First-principles data

Formula; Space group; Theory; Electron band mass [m0]
ZnSeO4·H2O; C2/c, monoclinic; r2SCAN meta-GGA; 0.48
MgTaNbO6; P-31c; r2SCAN meta-GGA; 2.40
MoGaF6; R-3, rhombohedral; r2SCAN+U; 1.50
TiVF6; R-3; r2SCAN+U; 7.40
Sn5BF13; P21/c, monoclinic; r2SCAN+rVV10; 4.80
Si(SeO3)2; P21/c; r2SCAN meta-GGA; 2.00
ScCuTlCl6; C2, monoclinic; r2SCAN+rVV10; 28.00
YBS3O12; C2/c; r2SCAN meta-GGA; 9.90
AgAlSe2O8; C2/m, monoclinic; r2SCAN meta-GGA; 0.48
C8H7KO2S; P21/c; r2SCAN+rVV10; 19.00
β-hafnium chloronitride; -; r2SCAN+rVV10; 0.89
C10H16B2N2O2; C2/c, monoclinic; r2SCAN+rVV10; 3.50
MgCo4O8; C2; r2SCAN+U; 1.90
RhAg3F6; Fmmm, orthorhombic; r2SCAN meta-GGA; 0.62
PaTl2LiTe4; P2/m, monoclinic; r2SCAN+rVV10; 5.90
PdAg2SrF6; P21/c, monoclinic; r2SCAN meta-GGA; 11.00
C10H14O2; Cc; r2SCAN+rVV10; 13.00
USc2Tl2Te6; C2/m, monoclinic; r2SCAN+rVV10; 6.60
C3H11N6O3PS2; P-1; r2SCAN+rVV10; 19.00
Pb2RaS3; Immm, orthorhombic; r2SCAN+rVV10; 0.31
ordered Rb0.5K0.5C; Pnma, orthorhombic; r2SCAN meta-GGA; 1.50
Fr2KZrOF5; I4mm; r2SCAN meta-GGA; 0.44
Ca5MgTe6; C2/m; r2SCAN+rVV10; 0.38
C5H11NO; Fdd2, orthorhombic; r2SCAN+rVV10; 3.70